Simulation summary

InGaZnO4 (amorphous, low density, 5.24 g/cm³), In atom (with a share of the trapped electrons; neighbours O at 2.09, 2.19, 2.21 and 2.57 Å; nearest metal In at 2.74 Å; 1.56 Å from the defect) at an O vacancy holding one H (charge -1; as H on metal; the missing O was bonded to 2 In and 1 Ga; nearest metals In at 1.6 Å, In at 2.0 Å, In at 2.9 Å, In at 3.5 Å and Ga at 3.5 Å)
functional: r²SCAN
remark: not checked against measurements; a learned potential made the glass; metals trap two of the electrons, and in HSE06 such forms are almost never as stable as charge +1; without the cell's charged background, about 0.2 eV higher per unit of positive charge; with the core hole its sign may differ
initial-state In 1s binding-energy shift (relative to its element's mean in the defect-free film): 0.32 eV
initial-state In 1s binding-energy shift (relative to the same atom without the defect): -0.02 eV